Computed values

Formula, Space group, Case, Functional, Result
K2NaInAs2, "Ibam, orthorhombic", at T = 300 K, r2SCAN+rVV10, lattice thermal conductivity within one 100 nm grain (a) 1.3 W/(m K); lattice thermal conductivity within one 100 nm grain (b) 0.86 W/(m K); lattice thermal conductivity within one 100 nm grain (c) 1.7 W/(m K)
BaY2Se4, "Pnma, orthorhombic", -, r2SCAN+rVV10, volume 28.7 Å³/atom
CuMnGeS4, "Imma, orthorhombic", -, r2SCAN, computed band gap 0.00 eV
Ba2CaCu2ZnO6, "P4/mmm, tetragonal", at T = 300 K, r2SCAN, median speed (heat carriers along the best direction) 2.1 km/s; median lifetime (heat carriers along the best direction) 3.2 ps